bare rutile TiO2(110), ordered monolayer of the thiol C8H18S (R-SH → RS* + H*, R = octyl, H* on a surface anion), 3.49 molecules per nm², 2 per cell by rev-vdW-DF2 (remark: this kind of calculation missed its lab check; sensitive to the slab's thickness; such tilts were far too large; protons moved, so the layer isn't quite the equation's product) -> avg. tail tilt vs. surface normal 55.5 degrees
adsorbate-free Mo(110) surface, ordered monolayer of the carboxylic acid C13H10O2 (R-COOH → RCOO* + ½ H2, R = biphenyl-4-yl), 4.77 molecules per nm², 2 per cell by rev-vdW-DF2 (remark: this kind of calculation missed its lab check; such tilts were far too large) -> avg. tail tilt vs. surface normal 8.5 degrees